ωB97X-D3(BJ) predicts that gaseous AsO2H⁺ (doublet, cation of: hydridodioxoarsenic) has a highest Hirshfeld spin population among the oxygen atoms of 0.93 and a Hirshfeld spin on H of 0.01.
DD-r²SCAN predicts that Mg on Si's site next to Sn on Si's site in α-quartz SiO2 (P3221) (net spin 1 μB at charge -1 and 0 μB at charge -2, in a metastable form at charge -2) has a charge-state transition level (−2/−1) referenced to the VBM of 5.20 eV and a charge-state transition level (−2/−1) under the CBM of 5.39 eV.